ZnFeO2 (space group P-4m2) was studied in r²SCAN+U, where its mass density equals 5.25 g/cc and its energy relative to competing phases equals 49 meV per atom.
In4GaN5 (space group I-4) was studied in r²SCAN+rVV10, where its mass density equals 6.84 g/cc, its energy relative to competing phases equals 27 meV per atom and its cohesive energy E_c equals 4.00 eV atom⁻¹.
Within DFT-r2SCAN, aluminum metaborate (AlB3O6) (space group P6_3/m) is found to have a mass density of 2.47 g/cc, an energy relative to competing phases of 45 meV per atom and a cohesive energy E_c of 6.60 eV atom⁻¹.
LiMoF4 (space group P2_1/c) was studied in r²SCAN+U+rVV10, where its mass density equals 4.21 g/cc and its energy relative to competing phases equals 14 meV per atom.
boron oxyfluoride (BOF) (space group Pca2_1) was studied in DFT-r2SCAN, where its mass density equals 2.65 g/cc, its energy relative to competing phases equals -16 meV per atom and its cohesive energy E_c equals 6.06 eV atom⁻¹.
Within DFT-r2SCAN, RbZn2Sb2 (space group I4/mmm) is found to have a mass density of 5.27 g/cc, an energy relative to competing phases of -3 meV per atom, a cohesive energy E_c of 2.10 eV atom⁻¹ and a D(E_F) of 0.21 per eV per atom.
Within DFT-r2SCAN, K2GaAlO4 (space group Pbca) is found to have a mass density of 3.37 g/cc, an energy relative to competing phases of 3 meV per atom and a cohesive energy E_c of 4.86 eV atom⁻¹.
Within r²SCAN+rVV10, HgIn4P4S (space group R3m) is found to have a mass density of 5.31 g/cc, an energy relative to competing phases of 26 meV per atom and a cohesive energy E_c of 3.20 eV atom⁻¹.
Within DFT-r2SCAN, Tl2Ti2O7 (space group P43212) is found to have a mass density of 7.76 g/cc, an energy relative to competing phases of 57 meV per atom and a cohesive energy E_c of 5.16 eV atom⁻¹.
Within DFT-r2SCAN, RaThHg2Pb2 (space group P-6m2) is found to have a mass density of 10.67 g/cc, a cohesive energy E_c of 2.81 eV atom⁻¹ and a D(E_F) of 0.121 per eV per atom.
Within r²SCAN+rVV10, PtGeS (space group Pca2_1) is found to have a mass density of 9.79 g/cc, an energy relative to competing phases of -221 meV per atom and a cohesive energy E_c of 5.11 eV atom⁻¹.
LiGaTe2 (space group Pna21) was studied in r²SCAN+rVV10, where its mass density equals 4.66 g/cc, its energy relative to competing phases equals -15 meV per atom and its cohesive energy E_c equals 3.13 eV atom⁻¹.